First-principles data

| crystal | symmetry | method | me* (DOS) [m₀] | effective density of states in the conduction band at 300 K [cm⁻³] | gap to the next-higher conduction band [eV] | mh [m₀] | hole density-of-states effective mass [m₀] | effective density of states in the valence band at 300 K [cm⁻³] |
|---|---|---|---|---|---|---|---|---|
| C13H14ClN | P21 | r2SCAN+rVV10 | 4.6 | 2.5e+20 | 0.14 | 4.2 | 4.4 | 2.3e+20 |
| SrPd₄P₆ | C2/c | DFT (r2SCAN) | 0.50 | 8.9e+18 | 0.75 | 0.43 | 1.5 | 4.7e+19 |